Pb3O4 (space group Pbam), oxygen-site selenium (Se_O) (4-fold site), 1/16 substitution by r2SCAN+rVV10 → substitutional energy 2.42 eV
Mg2YPd4Al (space group R-3m) by r2SCAN meta-GGA → a-axis lattice constant 4.543 angstrom, unit-cell edge length c 22.71 angstrom
La4SbSe2S (space group Imma), (110) surface, 6.1 Å film by HISS (remark: doubtful: it includes the strain energy of another functional's geometry) → surface energy γ 0.51 J/m²
Al2CuCoRu2 (space group P4/mmm) by DFT (PBEsol) → C33 297.1 GPa, C44 154.9 GPa, Poisson's ratio (Hill) 0.293, longitudinal sound velocity v_l (polycrystalline) 6.475 km/s, transverse wave speed c_T in a polycrystalline solid 3.504 km/s, θ_D from the mean sound velocity 503.6 K